Computed values

- RbFeSe2 (C2/c), (010) surface, slab: large: the study of adsorption in HSE06+D4 (starting from r²SCAN+rVV10's structures) adsorption energy of H by HSE06+D4 0.32 eV
- NiCuBe2 (Fm-3m), (110) surface: the study of adsorption in HSE06+D4 (starting from r²SCAN's structures) adsorption energy of H by HSE06+D4 -0.75 eV, adsorption energy of CH3 by HSE06+D4 0.17 eV, adsorption energy of H less that of CH3 by HSE06+D4 -0.91 eV
- MnN2Si (Pna21, #33), (100)-oriented surface, slab: large: the study of adsorption in HSE06+D4 (starting from r²SCAN's structures) adsorption energy of H by HSE06+D4 -0.68 eV
- Zr2GeSi3 (Amm2), (102) surface: the study of adsorption in HSE06+D4 (starting from r²SCAN's structures) adsorption energy of H by HSE06+D4 -0.69 eV
- C2NaS2TaZr2 (R-3m, #166), (0001)-oriented surface: the study of adsorption in HSE06+D4 (starting from r²SCAN's structures) adsorption energy of H by HSE06+D4 0.43 eV
- Ga2P4SiZn (I-42m, #121), (102)-oriented surface, slab: large: the study of adsorption in HSE06+D4 (starting from r²SCAN's structures) adsorption energy of H by HSE06+D4 -0.16 eV
- PbSnO3 (lead tin oxide) (R-3, #148), (0001)-oriented surface: the study of adsorption in HSE06+D4 (starting from r²SCAN's structures) (remark: at this coverage) adsorption energy of H by HSE06+D4 1.27 eV
- Ni2Sb (P4/nmm), (001) surface: the study of adsorption in HSE06+D4 (starting from r²SCAN's structures) adsorption energy of H by HSE06+D4 0.20 eV, adsorption energy of CO by HSE06+D4 -1.55 eV, adsorption energy of H less that of CO by HSE06+D4 1.76 eV
- Zr3TaC4 (zirconium tantalum carbide) (Cmmm, #65), (201)-oriented surface: the study of adsorption in HSE06+D4 (starting from r²SCAN's structures) adsorption energy of H by HSE06+D4 -0.41 eV
- Ni2N (P4/mmm), (110) surface: the study of adsorption in HSE06+D4 (starting from r²SCAN's structures) adsorption energy of H by HSE06+D4 -0.61 eV, adsorption energy of CO by HSE06+D4 -1.32 eV, adsorption energy of H less that of CO by HSE06+D4 0.71 eV
- NiCu8P3 (nickel copper phosphide) (P63, #173), (0001)-oriented surface: the study of adsorption in HSE06+D4 (starting from r²SCAN's structures) adsorption energy of H by HSE06+D4 0.15 eV
- Y2O3 (yttrium oxide) (R-3c, #167), (01-12)-oriented surface: the study of adsorption in HSE06+D4 (starting from r²SCAN's structures) adsorption energy of H by HSE06+D4 0.83 eV
- Al3NiO10Si2 (Pca21, #29), (001)-oriented surface: the study of adsorption in HSE06+D4 (starting from r²SCAN's structures) (remark: on one of two sides that nearly tie) adsorption energy of H by HSE06+D4 -2.06 eV
- LiP3Si2 (Cmc21, #36), (110)-oriented surface, slab: large: the study of adsorption in HSE06+D4 (starting from r²SCAN's structures) adsorption energy of H by HSE06+D4 0.05 eV
- CdGa2P4Si (I-42m, #121), (102)-oriented surface, slab: large: the study of adsorption in HSE06+D4 (starting from r²SCAN's structures) adsorption energy of H by HSE06+D4 -0.22 eV
- Hf2TaMoC4 (hafnium tantalum molybdenum carbide) (R-3m, #166), (01-114)-oriented surface: the study of adsorption in HSE06+D4 (starting from r²SCAN's structures) adsorption energy of H by HSE06+D4 -1.19 eV